{"compound": "PoBiBr", "space_group": "P3m1", "system": "two-dimensional structure, 1 layer thick", "method": "rVV10", "remark": "doubtful", "ionization potential (IP) [eV]": 5.4}